Computed values

monoclinic hafnia (space group P2_1/c), C substitutional on O (C_O), on O bonded to 3 Hf at 2.08 Å on average, magnetization 0 μB per cell at charge +2 and 1 μB per cell at charge +1, not the lowest-energy form at charge +2 | HISS (remark: one charge is never the lowest (negative U); the spin is unsure; a lower electronic state was found; such values missed their lab check) | classical (Franck-Condon) emission energy for radiative electron capture at charge +2: 1.97 eV | vertical excitation energy from the defect level to the CBM, initial charge state +1: 4.62 eV
alpha-quartz SiO2 (space group P3221), Be on Si's site, net spin 1 μB at charge -1 and 0 μB at charge -2 | DFT-r2SCAN (remark: such energies were too low in their lab check) | classical (Franck-Condon) emission energy for radiative electron capture at charge -1: 3.12 eV | vertical excitation energy from the defect level to the CBM, initial charge state -2: 4.57 eV | E_em for hole capture at q = -2 (vertical, if radiative): 2.04 eV | E_abs for hole photoemission to the valence band from q = -1 (vertical): 3.49 eV